intermediate complex on the reactant side of the transition state for the gas-phase insertion GaF3 + SiF2 → Ga(SiF3)F2, singlet state by r²SCAN-D4//ωB97X-D3(BJ) (remark: not checked against measurements) -> enthalpy change from the free reactants at 298 K -105.4 kJ mol⁻¹